Computed values

a-Si3N4 with 4.3×10¹⁴ cm⁻² NH2 and 4.3×10¹⁴ cm⁻² NH versus a-SiO2 with 4.1×10¹⁴ cm⁻² OH, initial uptake of Mo(CO)6 with no inhibitor, precursor at 10 Pa
functional: transition-state theory on HSE06-D3(BJ)//r²SCAN+rVV10 (no better than guessing on published processes)
remark: r2SCAN+rVV10 missed its lab check on sticking probabilities; first steps on ideal surfaces, not a film's selectivity; one patch of a glass that a learned potential made; the slab has a lower form; this approach missed its lab check on selectivity
log10 of the uptake rate on Si3N4 over that on SiO2 (150 °C): -2.7
log10 of the uptake rate on Si3N4 over that on SiO2 (250 °C): -2.1
log10 of the uptake rate on Si3N4 over that on SiO2 (350 °C): -1.8